First-principles data

crystal; symmetry; case; theory; remark; result
hydroxylated m-HfO2(-111) slab with 2.3 singly coordinated and 2.3 bridge-bonded OH groups per nm² of surface; -; "C atom (in C2H6In; bonded to 3 H and In; one of 2 alike) of the adsorbed product of the step O-H* + InMe3 → O-InMe2* + CH4, coverage 0.76 × 10¹⁴ cm⁻²"; r²SCAN ΔSCF on r²SCAN+rVV10 geometries; "its lab check passed, but had no case like this; the product may have lower forms"; C 1s binding energy (referenced to the vacuum level of the adsorbate-free surface, calibrated to one measured line) 288.85 eV
W adatom on Zn(0001); -; -; transition-state theory on PBEsol with r²SCAN+rVV10's prefactor; the same calculation in r2SCAN+rVV10 missed its lab check on barriers; "jump rate per path along the easiest diffusion direction at 25 °C 2.1e-06 s⁻¹; jump rate per path along the easiest diffusion direction at 100 °C 0.010 s⁻¹; jump rate per path along the easiest diffusion direction at 250 °C 170 s⁻¹; jump rate per path along the easiest diffusion direction at 400 °C 37000 s⁻¹"
the reaction Ti(N(CH3)2)3(Cp)* + H* → Ti(N(CH3)2)3* + CpH* on Si-terminated C54-TiSi2(111) precovered with 13.2 H per nm²; -; 1.82 nm² cell; harmonic transition-state theory on r²SCAN+rVV10//rev-vdW-DF2; "the same calculation in rev-vdW-DF2 missed its lab check on clean surfaces' barriers; the surface itself rearranges; the layer rearranges into a lower form than its reference; the layer has a lower arrangement that the search missed; the search may have missed a lower arrangement of the layer; may include a further rebuilding of the surface; the barrier may be too low, as DFT didn't follow the whole path; only an estimate, as no saddle converged; may be too fast, as any rise to the separated fragments isn't counted"; "log10(kf/s⁻¹) at 200 °C, per site at unit coverages -3.6; log10(kf/s⁻¹) at 300 °C, per site at unit coverages -0.7; log10(kf/s⁻¹) at 400 °C, per site at unit coverages 1.2"
bare Cu(110); -; "band of the rock of CH3 bonded to N (the highest in wavenumber of 4 such; one mode per cell) at the reacting site after the step SiMe3(NMe2) → SiMe3* + NMe2*, 1.1 nm² cell"; GGA-PBEsol; "not checked against measurements; the product may have lower forms"; IIR per cell (E ⊥ surface) 0.2 km/mol
(100)-oriented LiF surface; -; reaction Li(OiPr)* → Li vacancy + Li(OiPr)(g) at a top Li atom (originally bonded to 5 F), 1.18 nm² surface cell; rev-vdW-DF2//r²SCAN+rVV10; not checked against measurements; desorption energy of the etching product 3.44 eV
TiN; Fm-3m, no. 225; close-packed ledge of type B (triangular microfacet) on the (111) surface, Ti-terminated,, unreconstructed, step height one layer, (553) vicinal with 11.2 Å terraces, most stable edge termination (PBEsol, chemical potentials midway between pure-element limits), minimum-coordination atom Ti with 3 neighbours, 0.67 extra N atoms per period beyond the crystal and its terraces; GGA-PBEsol; such dipoles came out smaller than the few measured ones; step-induced dipole moment μ per edge repeat (μ > 0 lowers the work function) 0.411 D
bilayer of α-In2Se3-type Ga2Te3 (fourfold side up) on α-In2Se3-type Ga2Te3 (fourfold side down) midway between AbBcA BaCcB and AbBcA CbAaC stacking; -; site letters run upward through the stack, cations lowercase and anions uppercase; HSE06-D3(BJ) on r²SCAN+rVV10 geometries; "not checked against measurements; a layer's own planes slip at some shifts, so it may keep its form only by symmetry; sensitive to the layer spacing, which this method didn't relax"; total energy relative to the AbBcA BaCcB stacking 38.60 meV per unit cell
amorphous Ga-Zn-O with Ga:Zn = 1:5; -; "O atom (neighbours Zn at 1.82 Å (which has 3 O), Zn at 2.00 Å (4 O), Zn at 2.06 Å (4 O), Zn at 2.16 Å (4 O); 2.46 Å from the defect) at an O vacancy (charge +2; the missing O was bonded to 4 Zn; nearest metals Zn at 2.1 Å, Zn at 2.3 Å, Zn at 2.3 Å, Zn at 2.4 Å and Zn at 2.9 Å), broadening of 1 eV, energy axis shifted so the ZnO peak matches experiment"; LAK with a full core hole on r²SCAN geometries; "such values missed their lab check; a learned potential made the glass"; oxygen K-edge absorption peak energy (5th of 5 peaks) 545.2 eV
the aqueous conversion of [Fe(C4H14N3)(OH)(H2O)3]³⁺ (octahedral, sextet, ligand bound by 2 amine N, protonated at amine N) to [Fe(C4H15N3)(OH)2(H2O)3]³⁺ (octahedral, sextet, ligand bound by 1 amine N, protonated at amine N ×2); -; "balanced by liquid water; ligand, in any protonation state: diethylenetriamine"; PBE0-D3(BJ)/SMD//B3LYP-D4 with no outer waters; not checked against measurements; standard Gibbs free energy change at 25 °C -6.8 kJ/mol
elementary step Cu(hfac)(cod)* → Cu(cyclo[CCH2CH2CHCHCH2CH2CH])(hfac)* + H* on θ-CuAl2(001) (Al termination) precovered with 3.8 CH3/nm²; -; 1.83 nm² cell, cod: 1,5-cyclooctadiene, hfac: hexafluoroacetylacetonate; rev-vdW-DF2; "the surface itself rearranges; the search may have missed a lower arrangement of the layer; the barrier may be too low, as DFT didn't follow the whole path"; "carbon-hydrogen distance in the activated complex (bond being broken) 1.60 Å; imaginary frequency of the transition state (magnitude, rigid slab) 766 cm^-1; q_Bader(ads) at the TS -2.97 e; ZPE difference between transition state and initial state -0.18 eV"
magnesium and niobium co-doped tetragonal-phase HfO2 (P42/nmc), at 3.12% and 6.25% of cation sites, respectively; -; zero stress, one Hf29Nb2MgO64 special quasirandom structure (SQS); GGA-PBEsol; "not checked against measurements; the cell is held, and may deform if free"; average ion-clamped dielectric constant ε∞ 5.22
fluorinated α-Al2O3(0001), with 15.3 bridging F per nm²; -; "C atom (in CH2; bonded to 2 H, and to F and Al of the surface) of reacted CH2 (turned into CH2F (with F from the slab, on Al)), coverage 0.73 per nm²"; HSE06 ΔSCF on r²SCAN+rVV10 geometries; "its lab check passed, but had no case like this; other products may be lower"; C 1s binding energy (referenced to the vacuum level of the adsorbate-free surface, calibrated to one measured line) 291.87 eV
zircon (ZrSiO4); -; substitutional yttrium impurity at the zirconium site complexed with a substitutional fluorine impurity at the oxygen site (Y_Zr–F_O), charge +1, spin 1/2, about C1 symmetry, nucleus: Zr with 8 O at 2.07 to 2.31 Å, 2.2 Å from the atom with the most spin; DD-PBE0 on HSE06 geometries; the isotropic part lacks core polarization; b(⁹¹Zr) (axial hf coupling, A∥ = a + 2b) 0.62 MHz
amorphous In2O3; -; "In atom (bonded to 6 O; 3.75 Å from the defect) at interstitial H (charge -1; as H on metal; nearest metals In at 1.9 Å, In at 2.7 Å, In at 2.9 Å, In at 3.1 Å and In at 3.2 Å)"; LAK on r²SCAN geometries; "such values missed their lab check, which had only other elements; a learned potential made the glass; usually not the lowest form at this charge"; C_Q(¹¹⁵In) 125 MHz
monoclinic ZrO2; P2_1/c, no. 14; fluorine interstitial complexed with a substitutional lanthanum impurity at the zirconium site (F_i–La_Zr), net charge -2 e; r²SCAN; such values missed their lab check; "initial-state O 1s core-level binding energy shift relative to the pristine crystal for an atom 3.0 Å from the defect center (higher value of 2 inequivalent site types at that distance) -0.21 eV; initial-state O 1s BE shift vs. pristine bulk (one atom, 3.1 Å from defect center) -0.54 eV; initial-state O 1s BE shift vs. pristine bulk (one atom, 3.3 Å from defect center) -0.38 eV; initial-state O 1s BE shift vs. pristine bulk (one atom, 3.4 Å from defect center) -0.45 eV; O 1s binding energy shift from the defect-free crystal in the initial-state approximation, for one atom 3.6 Å from the defect centre (lower value of 2 site types at this distance) -0.56 eV; initial-state O 1s core-level binding energy shift relative to the pristine crystal for an atom 3.6 Å from the defect center (higher value of 2 inequivalent site types at that distance) -0.49 eV"
tetragonal SrTiO3; I4/mcm, no. 140; substitutional chromium impurity at the titanium site (Cr_Ti), charge +1, spin 1/2, about C1 symmetry, nucleus: Sr with 12 O at 2.65 to 2.95 Å, 3.31 Å from the atom with the most spin; HSE; "some of the distortion may be the host's own; the isotropic part lacks core polarization"; "⁸⁷Sr principal hyperfine coupling constant of smallest magnitude -0.17 MHz; intermediate-magnitude principal value of the ⁸⁷Sr hyperfine tensor -0.20 MHz; strontium-87 hyperfine tensor eigenvalue with the largest absolute value -0.58 MHz"
ZnF2(110); -; reaction Zn* + 2 F* + CF3COOH(g) → Zn vacancy + ZnF(CF3COO)(g) + HF(g) at a top Zn atom (originally bonded to 5 F), 1.65 nm² cell; ωB97M-V//r²SCAN+rVV10; r2SCAN+rVV10 missed its lab check on which materials etch; overall reaction energy per atom removed 3.72 eV
reaction 2 Ni(iPr-amd)2(g) + 7 AlI3(g) + 13/2 H2(g) → Ni2Al3(s) + 4 Al(iPr-amd)I2(g) + 13 HI(g); -; iPr-amd: N,N'-diisopropylacetamidinate; r²SCAN+rVV10//rev-vdW-DF2; this method missed its lab check, putting depositions too far uphill; "electronic reaction energy ΔEr -1.05 eV; ΔG_rxn (200 °C, each gas at 1 bar) -2.20 eV; ΔG_rxn (300 °C, each gas at 1 bar) -2.40 eV; ΔG_rxn (400 °C, each gas at 1 bar) -2.60 eV"
bare monoclinic WO3(001); -; "etch step *OH + *OH → *O + H2O(g) (H2O forming from OH and a neighbouring OH; once the site has reacted with 2 HBr), 1.08 nm² cell"; rev-vdW-DF2//r²SCAN+rVV10; "not checked against measurements; the initial surface may have a lower form"; "energy barrier 0.88 eV; Ea,rev (from the adsorbed products) 1.08 eV"
TiAl; P4/mmm, no. 123; Br_i migration; r²SCAN+rVV10 on rescaled r²SCAN geometries; "not checked against measurements; run without spin, though r2SCAN would give the crystal moments"; "migration energy for three-dimensional diffusion excluding zero-point energy 1.72 eV; migration energy Em for three-dimensional diffusion including r2SCAN ZPE 1.71 eV"
α-cristobalite SiO2(101) with 4.9 single silanols per nm²; -; "surface O atom (bonded to H and Si, and to Ga of the adsorbate; 0.1 Å above the adsorbate-free surface's top heavy atom) beside intact adsorbed Ga(tBu)3, coverage 0.61 per nm²"; r²SCAN on r²SCAN+rVV10 geometries; -; "Bader atomic charge q(O) in the electronic ground state -1.49 e; O Bader charge (core-hole state, incl. hole charge) -1.04 e"
gas-phase ligand exchange between AlH2(CH3) and BH3 to form AlH3 and BH2CH3; -; -; PW6B95-D3(BJ)//ωB97X-D3(BJ); not checked against measurements; ΔrH(298 K) -12.8 kJ/mol
gas-phase ligand exchange between RhCl(CO)2 and SiF4 to form RhF(CO)2 and SiClF3; -; -; transition-state theory with Eckart tunneling on ωB97M-V//ωB97X-D3(BJ); "not checked against measurements; in ωB97M-V at 300 °C it's limited by the products' separation, so only an upper bound; overstated, as the saddle lies below the reactants"; "log₁₀ of the rate coefficient in cm³ molecule⁻¹ s⁻¹ at 100 °C in the high-pressure limit -25.3; log₁₀ of the rate coefficient in cm³ molecule⁻¹ s⁻¹ at 200 °C in the high-pressure limit -21.7; log₁₀ of the rate coefficient in cm³ molecule⁻¹ s⁻¹ at 300 °C in the high-pressure limit -19.4; log₁₀ of the rate coefficient in cm³ molecule⁻¹ s⁻¹ at 400 °C in the high-pressure limit -17.7"
the reaction (CH3)2NNH2* → N(CH3)2* + NH2* on Ru(0001) precovered with 4.9 C2H5 per nm²; -; 1.02 nm² cell; RPBE//rev-vdW-DF2; "the layer has a lower arrangement that the search missed; the barrier may be too high, as the path starts above the reactants' lowest state; the search may have missed a lower arrangement of the layer"; change in transition-state energy from the clean surface, with both energies relative to the gas 1.76 eV
polar orthorhombic (Pca21) HfO2 with Y on 6.25% of the cation sites and compensating vacancies on 1.56% of the O sites; -; (111) film at +1% biaxial strain, one quasi-random Hf30Y2O63 cell, uniform polarization reversal with oxygen crossing the cation planes, through Pbcm; r²SCAN+rVV10; "this method missed its lab check; real films switch at far lower fields"; "forward-switching intrinsic Ec, from the steepest gradient of the energy–polarization path 19.8 MV/cm; Ec,int from the path's maximum slope, backward direction 18.7 MV/cm"
one Zr atom on a free-standing 1H-WS2 sheet with an O impurity on one S site of the upper surface; -; -; rev-vdW-DF2 on r²SCAN+rVV10 geometries; "not checked against measurements; assumes that the spin changes freely"; "out-of-plane diffusion barrier across the sheet from the top side, from the landing site 3.82 eV; out-of-plane diffusion barrier across the sheet from the bottom side, from the landing site 2.59 eV"
reaction SiH3Cl* → SiH3* + Cl* on Si-terminated TaSi2(10-12) precovered with 7.9 CH3 per nm²; -; surface cell area 1.53 nm²; harmonic transition-state theory on rev-vdW-DF2; "this method missed its lab check on clean surfaces' barriers; the surface itself rearranges; an adsorbed state may be short-lived; it may split as it lands; the layer has a lower arrangement that the search missed; the barrier may be far too high, as the path may not begin at the reactant's lowest pose; the saddle has no imaginary mode on a rigid slab; further bonds break past the saddle"; "log10 of the forward rate constant in s⁻¹ at 200 °C 3.1; log10 of the forward rate constant in s⁻¹ at 300 °C 4.7; log10 of the forward rate constant in s⁻¹ at 400 °C 5.9"
gas-phase oxidative addition Ru(Me-amd)2(CO) + N2H4 → Ru(Me-amd)2(NH2)2(CO); -; Me-amd: N,N'-dimethylacetamidinate; transition-state theory with Eckart tunneling on r²SCAN-D4//ωB97X-D3(BJ); "the same calculation in ωB97M-V missed its lab check on rates; spin-contaminated; may be far slower at low pressure"; "log₁₀ of the rate coefficient in cm³ molecule⁻¹ s⁻¹ at 100 °C in the high-pressure limit -29.0; log₁₀ of the rate coefficient in cm³ molecule⁻¹ s⁻¹ at 200 °C in the high-pressure limit -26.1; log₁₀ of the rate coefficient in cm³ molecule⁻¹ s⁻¹ at 300 °C in the high-pressure limit -24.0; log₁₀ of the rate coefficient in cm³ molecule⁻¹ s⁻¹ at 400 °C in the high-pressure limit -22.5"
CH3C(CH3)CH3(ads) → CH3C(CH2)CH3(ads) + H(ads) on Al-terminated NiAl(100); -; -; rev-vdW-DF2; this method missed its lab check; activation energy from the adsorbed reactant 1.05 eV
an O vacancy near the interface of Hf0.5Zr0.5O2/SiO2 on Si(001); -; 0.1 Å into the amorphous SiO2 from interface 2, the first interface of SiO2 with Hf0.5Zr0.5O2; HSE; "one site in one model; this method missed its lab check"; "thermodynamic transition level ε(+2/+1) relative to the Si valence band maximum 0.99 eV; thermodynamic transition level ε(+1/0) relative to the Si valence band maximum 1.02 eV"
GaAs(110), with one OH on each top Ga and one H on each top As; -; "surface O atom (bonded to Ga, and to Si of the adsorbate; 0.1 Å below the adsorbate-free surface's top heavy atom) beside the adsorbed product of the step O-H* + SiH3(NiPr2) → O-SiH3* + HNiPr2, coverage 0.74 per nm²"; HSE06 ΔSCF on r²SCAN+rVV10 geometries; "its lab check passed, but had no case like this; the surface is metastable, as it has a lower form; the product may have lower forms"; O 1s binding energy (referenced to the vacuum level of the adsorbate-free surface, calibrated to one measured line) 535.35 eV
non-crystalline In–Ga–Zn oxide with [In]:[Ga]:[Zn] = 1:1:2; -; "O atom (bonded to 1 In, 1 Ga and 1 Zn; 3.65 Å from the defect) at an O vacancy (charge +2; the missing O was bonded to 1 Ga and 3 Zn; nearest metals Zn at 2.1 Å, Zn at 2.3 Å, Ga at 2.9 Å, Zn at 2.9 Å and Zn at 3.4 Å)"; HSE06 on r²SCAN geometries; "such values missed their lab check; a learned potential made the glass"; C_Q(¹⁷O) -5.01 MHz